Q: What does r2SCAN+rVV10 give for C10H10N5O6V (P-1, no. 2)?
A: The mean Bader charge (V) is 2.25 e, the mean Bader charge (C) is 0.80 e, the mean Bader charge (O) is -1.12 e, the mean Bader charge (N) is -1.28 e and the mean Bader charge (H) is 0.29 e.

Task: estimate the r²SCAN result for Ta2Ge (Pnma, no. 62).
Answer: mean Bader charge (Ta) 0.69 e and mean Bader charge (Ge) -1.37 e